Computed values

PbLa$_{2}$I$_{2}$ (space group #166), +1% (001) biaxial strain
functional: PBEsol+D3(BJ)
harmonic mean of the directional hole effective masses: 0.572 m_0

Cs2PbTe2 (space group Ibam)
functional: PBEsol+D3(BJ)
remark: doubtful
harmonic mean of the directional hole effective masses: 0.903 m_0